First-principles data

r²SCAN predicts that Li2CaThTe4 (space group P2/m) has an atomic volume of 30.5 Å^3/atom. r²SCAN+SOC predicts that HfMoSi2C4 (space group P3m1) (+1% biaxial strain in the (0001) plane) has an atomic volume of 12.5 Å^3/atom. rev-vdW-DF2 gives ordered AlP0.75Sb0.25 (space group R3m) an atomic volume of 22.9 Å^3/atom. HSE06+D3(BJ) gives Bi4SeS3Te2 (space group Pm) an atomic volume of 27.6 Å^3/atom.